Calculated properties

Q: What does TM give for a neutral vacancy on the Ta sublattice in TaWSe3Te (P-6m2) (vs. pure elements, 36 atoms/cell) (remark: doubtful: it includes the strain energy of another functional's geometry)?
A: The defect formation energy is 3.08 eV.

Q: What does HISS+SOC give for AcLaS4 (Cm)?
A: The computed direct band gap is 4.018 eV.

Task: estimate the DFT-r2SCAN result for the (110) facet of Ti4WCo3 (P4/mmm) (4.3 Å thick film).
Answer: surface formation energy 2.17 J/m2

Q: What does WC give for Mg2Cd2S3Se (Amm2)?
A: The formation energy from the elements is -1.00 eV per atom.

Task: estimate the DFT-HSE06 result for defect chalcopyrite zinc aluminum telluride.
Answer: computed largest Eg near the Fermi energy 2.549 eV and computed HOMO-LUMO energy gap ΔEHL 2.549 eV

Task: estimate the DFT-HSE06 result for Au substituting for Pd in Mg5PdZn2 (Fmmm) (1 in 8).
Answer: DOS near EF (about ±0.4 eV) 0.275 states/eV per atom

Task: estimate the DFT (LDA) result for Mn on the vanadium site in vanadium(III) nitride (I41md) (1 of 18 replaced) (remark: doubtful: it includes the strain energy of another functional's geometry).
Answer: energy of substitution 2.45 eV

Q: What does vdW-DF3-opt2 give for Re on the Y site in yttrium hexaboride (Pm-3m) (1 of 8 replaced) (remark: doubtful: it includes the strain energy of another functional's geometry)?
A: The energy of substitution is 6.33 eV.

Q: What does TM give for stannous sulfide (Amm2)?
A: The DOS near EF (about ±0.4 eV) is 0.063 states/eV per atom.

Q: What does r2SCAN+rVV10 give for an ultrathin sheet of CoRe2O8 (P-3m1) (number of layers: 1)?
A: The net spin moment is 0.27 μ_B/atom.

Q: What does MS0 give for the (001) surface of CsAuSe2S (C2/c) (3.5 Å film)?
A: The EA is 2.47 eV.

Q: What does DFT-HSE06 give for an ultrathin sheet of Ti2CF2?
A: The DOS near EF (about ±0.4 eV) is 0.261 states/eV per atom.